{"compound": "cobalt tin bromide CoSnBr6", "space_group": "C2/c, no. 15", "method": "r2SCAN+U+rVV10 shifted to the HSE06 gap", "refractive index at long wavelengths": 2.08, "electronic permittivity": 4.33, "refractive index at 589 nm": 2.18, "birefringence at long wavelengths": 0.033, "birefringence at 589 nm": 0.038, "Abbe number": 12}
{"compound": "Rb3K3CoF8", "space_group": "R-3m", "method": "r2SCAN+U shifted to the HSE06 gap", "refractive index at long wavelengths": 1.42, "electronic permittivity": 2.00, "refractive index at 589 nm": 1.42, "birefringence at long wavelengths": 0.000, "birefringence at 589 nm": 0.000, "Abbe number": 79}
{"compound": "lithium iridium fluoride LiIrF5", "space_group": "C2/c, no. 15", "method": "r2SCAN shifted to the HSE06 gap", "refractive index at long wavelengths": 1.67, "electronic permittivity": 2.80, "refractive index at 589 nm": 1.75, "birefringence at long wavelengths": 0.021, "birefringence at 589 nm": 0.033, "onset of direct absorption at 1 per μm [eV]": 2.33}
{"compound": "potassium gold zirconium telluride KAuZrTe3", "space_group": "P2_1/m, no. 11", "method": "r2SCAN shifted to the HSE06 gap+SOC", "refractive index at long wavelengths": 3.34, "electronic permittivity": 11.2, "refractive index at 589 nm": 3.57, "birefringence at long wavelengths": 0.680, "birefringence at 589 nm": 0.680, "onset of direct absorption at 1 per μm [eV]": 0.65}